With r2SCAN+rVV10, we obtain for wurtzite Al0.75Sc0.25N with Y on 8.33% of the cation sites (stress-free, one quasi-random Al32Sc12Y4N48 cell, uniform polarization reversal through the layered hexagonal structure) (remark: not checked against measurements) an activation barrier for ferroelectric switching of 124.5 meV per formula unit and an energy difference between the reversed and initial states at fixed dopant positions of 14.6 meV per formula unit.

With harmonic transition-state theory on r2SCAN+rVV10//rev-vdW-DF2, we obtain for the reaction SiHF3* → SiHF2* + F* on Si-terminated tetragonal WSi2(112) (remark: the same calculation in rev-vdW-DF2 missed its lab check on barriers) a base-10 logarithm of the forward reaction rate constant in s⁻¹ at 200 °C of 3.4, a base-10 logarithm of the forward reaction rate constant in s⁻¹ at 300 °C of 4.8, a base-10 logarithm of the forward reaction rate constant in s⁻¹ at 400 °C of 5.8, a 300 °C reverse rate constant per site at unit coverages, log10(k/s⁻¹) of -3.4 and a log10 of the reaction probability per gas-surface collision at 300 °C of -8.3.